Calculations on the reaction Ni(CH3N(CH3)CH2C(CH3)O)(dmap)* → Ni(dmap)* + CH3N(CH3)CH2C(CH3)O* on Al-terminated Ni2Al3(10-11) (dmap: 1-dimethylamino-2-propoxide) with harmonic transition-state theory on RPBE//rev-vdW-DF2 yield a log10 of the backward rate constant in s⁻¹ (300 °C, per site at unit coverages) of -6.6.
Calculations on a vacancy of Hf next to interstitial H in monoclinic HfO2 in P21/c (net spin 1 μB at charge 0 and 0 μB at charge -1) with HISS (remark: such values missed their lab check) yield an emission width at 0 K (electron capture at charge 0) of 0.61 eV.
With r2SCAN+rVV10, we obtain for Ta- and N-doped o-Hf0.5Zr0.5O2 (Pca2₁), Ta on 12.5% of cation sites and N on 6.25% of anion sites (cell and ions relaxed to zero stress, single Hf14Zr14Ta4O60N4 SQS cell) (remark: not checked against measurements) a mean optical permittivity of 5.24.
Calculations on the reaction Sn(CF3COO)3* + F* → Sn vacancy + SnF(CF3COO)3(g) at a top Sn atom (originally bonded to 6 F) on SnF4 (001) surface (1.65 nm² surface cell) with HSE06-D3(BJ)//r2SCAN+rVV10 (remark: not checked against measurements; a state may be metastable) yield a desorption energy of the etch product of 2.81 eV.
Calculations on inward diffusion of O at the Ru(10-11) surface (1.5 O atoms/nm², from its most stable site up to 2.15 Å deep to that 2.15 to 4.3 Å deep) with r2SCAN+rVV10 + harmonic transition-state theory on rescaled rev-vdW-DF2 geometries and vibrations (remark: the same calculation in rev-vdW-DF2 missed its lab check) yield a log10 of the rate constant in s⁻¹ (200 °C) of -12.2, a log10 of the rate constant in s⁻¹ (300 °C) of -7.8 and a log10 of the rate constant in s⁻¹ (400 °C) of -4.7.
With rev-vdW-DF2, we obtain for Rh(hfac)(CO)2 adsorbed on Rh(211) precovered with 4.5 Si per nm² (1.78 nm² cell, hfac: hexafluoroacetylacetonate) (remark: this method missed its lab check on clean surfaces; it binds differently on the clean surface) a change in adsorption energy from the clean surface (positive if weaker) of 0.49 eV.
With DD-r2SCAN, we obtain for Ni on Y's site in cubic Y2O3 in Ia-3 (on the Y site with 6 O neighbours at a mean 2.28 Å, net spin 1 μB at charge -2 and 0 μB at charge -3, in a metastable form at charge -2) (remark: it has rearranged away from the named sites; a lower electronic state was found; such barriers missed their lab check, and real ones can be far lower) a classical capture barrier from the configuration-coordinate curves (electron capture at charge -2) of 0.12 eV and a Marcus capture barrier (electron capture at charge -2) of 0.11 eV.
With DD-RSH-CAM, we obtain for Pb on Zn's site in MgZn7Se8 in F-43m (an ordered alloy, on the 4b site with 4 Se neighbours at a mean 2.47 Å) a distance from the Pb atom to its nearest neighbour, Se (charge +2) of 2.63 Å, a displacement of the Pb atom from the lattice site (charge +2) of 0.04 Å, a distance from the Pb atom to its nearest neighbour, Se (charge +1) of 2.75 Å, a displacement of the Pb atom from the lattice site (charge +1) of 0.02 Å, a distance from the Pb atom to its nearest neighbour, Se (charge 0) of 2.84 Å and a displacement of the Pb atom from the lattice site (charge 0) of 0.15 Å.